Simulation summary

[r2SCAN+rVV10//rev-vdW-DF2] Al(C2H5)F2* → AlF2* + C2H5* on aluminum-terminated D0₂₃-phase ZrAl3(110) (remark: this method puts whole depositions too far uphill): reaction energy relative to isolated adsorbed species, without coadsorbate interactions = 0.56 eV
[optB88-vdW//rev-vdW-DF2] the reaction Rh(Cp)* → Rh(cyclo[CCHCHCHCH])* + H* on Al/Rh-terminated RhAl(110) precovered with 2.0 Al(CH3) per nm², 1.01 nm² cell (remark: this method puts whole depositions too far uphill; an adsorbed state may be short-lived): reaction energy relative to isolated adsorbed species, without coadsorbate interactions = 0.66 eV
[optB88-vdW//rev-vdW-DF2] the reaction Ru(acac)3* → Ru(acac)2* + acac* on Al/Ru-terminated RuAl(110), acac: acetylacetonate (remark: this method puts whole depositions too far uphill): reaction energy relative to isolated adsorbed species, without coadsorbate interactions = -0.85 eV
[optB88-vdW//rev-vdW-DF2] splitting of chemisorbed CH3CH into adsorbed CH3C and a hydrogen adatom on Al-terminated NiAl(100) (remark: not checked against measurements): reaction energy relative to isolated adsorbed species, without coadsorbate interactions = 0.04 eV
[HSE06-D3(BJ)//r2SCAN+rVV10] bare InAs(110), etch step (*AsF)(*F)2InF → the surface without it + InF3(g) (InF3 leaving; once the site has reacted with 3 F2), 1.57 nm² cell (remark: not checked against measurements): ΔE_rxn (to separated products) = 2.09 eV, E_des of the gaseous product = 2.09 eV
[RPBE//r2SCAN+rVV10] Ge(001)-(2×1) with all other surface sites capped by H, reaction Cl* + H* → HCl(g) (recombinative desorption) at neighbouring atoms of two dimers in one row (Ge-Cl and Si-H), 2.56 nm² slab cell (remark: not checked against measurements): reaction energy with products at infinite separation = 2.03 eV
[RPBE//rev-vdW-DF2] reaction CH3CH(CH2)CH3* → CH3C(CH2)CH3* + H* on Al-terminated θ-CuAl2(001) precovered with 2.7 (Cp) per nm², simulation cell of 1.83 nm² in the surface plane (remark: not checked against measurements; the layer rearranges into a higher form than its reference, and a lower one may exist): reaction energy relative to isolated adsorbed species, without coadsorbate interactions = -0.22 eV
[HSE06-D3(BJ)//r2SCAN+rVV10] Ge(100)-(2×1), with one F on each dimer atom, etch step (*Ge)2GeF2 + Cl(g) → (*Ge)GeClF2 + *Ge• (Cl• breaking the Ge-Ge back bond; once the site has reacted with 1 F2), 1.28 nm² cell (remark: not checked against measurements; its electronic state is in doubt; without the halogen atom's spin-orbit coupling): reaction energy from the separated reactants to the product = -1.63 eV
[r2SCAN+rVV10//rev-vdW-DF2] SiBrCH3(ads) → CH3(ads) + SiBr(ads) on Mo(110) (remark: not checked against measurements): reaction energy relative to isolated adsorbed species, without coadsorbate interactions = -0.91 eV
[rev-vdW-DF2//r2SCAN+rVV10] α-cristobalite SiO2(101) with single silanols (one OH per surface Si) at 4.9 per nm², reaction O-Zr(NMe2)3* + O3 → O-Zr(NMe2)2(NMeCH2-OOOH)* (oxidant's insertion; following O-H* + Zr(NMe2)4 → O-Zr(NMe2)3* + HNMe2; the grafted Zr is bonded to one O and one OH of the surface), 1.63 nm² slab cell (remark: not checked against measurements; the starting surface has a lower form): energy of the product at the best site found, relative to the separated reactants = -2.53 eV
[RPBE//r2SCAN+rVV10] hydroxylated α-Al2O3(0001), with 15.3 bridging OH per nm², reaction O-H* + GaEt3 → O-GaEt2* + C2H6 (first ligand exchange), 1.37 nm² cell (remark: not checked against measurements): energy of the separated products relative to the separated reactants, at the best site found = -0.62 eV
[r2SCAN+rVV10] (-111) surface of monoclinic ZrO2, hydroxylated with 4.5 bridging OH per nm², reaction O-H* + Ta(NMe2)5 → O-Ta(NMe2)4* + HNMe2 (first ligand exchange), periodic cell with a 1.33 nm² cross section (remark: not checked against measurements): reaction energy from separated reactants to separated products = -1.51 eV, E(separated products) − E(separated reactants) at the best site found = -2.18 eV, energy of reaction with all products still adsorbed, relative to the isolated reactants = -2.41 eV, gaseous product desorption energy = 0.90 eV
[RPBE//r2SCAN+rVV10] Si(100)-(2×1), with one F on each dimer atom, etch step (*Si)2(*SiF)CF + F(g) → (*Si)2CF2 + *SiF• (F• breaking the C-Si dimer bond, from the C side; C in place of the reacting Si atom), 1.18 nm² cell (remark: not checked against measurements; other bonds change too): reaction energy from the separated reactants to the product = -4.13 eV
[rev-vdW-DF2//r2SCAN+rVV10] clean (110) facet of GaAs, etch step (*As)2(*AsH)GaCl → the surface without it + GaCl(g) (GaCl leaving; once the site has reacted with 1 HCl), periodic slab with a lateral area of 1.35 nm² (remark: not checked against measurements): reaction energy ΔE with the products at infinite separation = 2.17 eV, desorption energy of the gas-phase product = 0.92 eV
[r2SCAN on r2SCAN+rVV10 geometries] B- and P-doped silica glass with B:P:Si = 3:2:14 (simulated as Si28B6P4O75), reaction Si-O + H2S → Si-SH + H-O of one molecule with one Si-O bond, at one 1.66 Å bond selected for a low transition-state energy, attacked Si coordinated by 4 O, leaving O by 1 P and 1 Si, Si–O–P angle 123° (remark: the same calculation in r2SCAN+rVV10 missed its lab check on reaction energies; the glass is a bond-switching model; other bonds change too; includes a lasting rearrangement of the glass): overall reaction energy from the free gas molecule and guest-free glass to the product (negative if downhill) = 0.45 eV
[rev-vdW-DF2//r2SCAN+rVV10] fluorinated β-Ga2O3(010), with 11.6 F per nm², ligand transfer F* + AlCl(CH3)2 → CH3* + AlFCl(CH3), which hands CH3 to a top Ga atom (originally bonded to 3 F and 2 O; already with 2 CH3 in place of as many F; already 2.8 Å from its original site), 1.37 nm² cell (remark: not checked against measurements; other bonds change too; the surface is metastable, as it has a lower form): reaction energy from the separated reactants to the separated products = -0.56 eV
[rev-vdW-DF2 on r2SCAN+rVV10 geometries] amorphous HfAl2O5, reaction Hf-O + H2 → Hf-H + H-O of one molecule with one Hf-O bond, mean over 3 typical bonds (remark: the same calculation in r2SCAN+rVV10 missed its lab check on reaction energies; a learned potential made the glass; the search is unsure in glasses with a metal; at some sites the attacked bond doesn't fully break): overall reaction energy from the free gas molecule and guest-free glass to the product (negative if downhill) = 2.04 eV
[optB88-vdW//rev-vdW-DF2] adsorbed HI splitting into H* and I* on the Ni/Si-terminated NiSi (111) facet precovered with 6.0 I per nm², simulation cell of 1.16 nm² in the surface plane (remark: not checked against measurements; an adsorbed state may be short-lived; the surface itself rearranges; the layer rearranges into a higher form than its reference, and a lower one may exist): reaction energy relative to isolated adsorbed species, without coadsorbate interactions = -0.30 eV
[RPBE//rev-vdW-DF2] reaction N2H4* → NH2NH* + H* on Ru(10-15) precovered with 2.2 TMM per nm², 1.35 nm² cell, tmm: trimethylenemethane (remark: not checked against measurements; the layer rearranges into a lower form than its reference; the layer has a lower arrangement that the search missed; the search may have missed a lower arrangement of the layer): reaction energy relative to isolated adsorbed species, without coadsorbate interactions = -0.28 eV
[RPBE//rev-vdW-DF2] elementary step SiH2I2* → SiHI2* + H* on RuSi(110) (CsCl structure, Ru/Si termination) precovered with 14.4 Si nm⁻², simulation cell of 0.97 nm² in the surface plane (remark: not checked against measurements; the surface itself rearranges): reaction energy relative to isolated adsorbed species, without coadsorbate interactions = -0.54 eV
[r2SCAN+rVV10//rev-vdW-DF2] reaction Si2H6* → SiH3SiH2* + H* on Si-terminated CoSi2(111) precovered with 2.7 Me-amd per nm², 1.49 nm² cell, Me-amd: N,N'-dimethylacetamidinate (remark: not checked against measurements; the layer rearranges into a lower form than its reference; the layer rearranges into a higher form than its reference, and a lower one may exist; the layer has a lower arrangement that the search missed): reaction energy relative to isolated adsorbed species, without coadsorbate interactions = -0.65 eV
[rev-vdW-DF2] splitting of chemisorbed Al(CH3)2F into adsorbed Al(CH3)2 and a fluorine adatom on Al-terminated Ni2Al3(10-11) (remark: this method puts whole depositions too far uphill): reaction energy relative to isolated adsorbed species, without coadsorbate interactions = 0.14 eV
[optB88-vdW//rev-vdW-DF2] the reaction CHC* → CH* + C* on Si/Ti-terminated C54-TiSi2(131) (axes a < b < c) (remark: not checked against measurements; the surface itself rearranges): reaction energy relative to isolated adsorbed species, without coadsorbate interactions = -0.09 eV
[optB88-vdW//rev-vdW-DF2] the reaction hfac* → CF3C(O)CC(CF3)O* + H* on Rh(100), hfac: hexafluoroacetylacetonate (remark: not checked against measurements): reaction energy relative to isolated adsorbed species, without coadsorbate interactions = -0.17 eV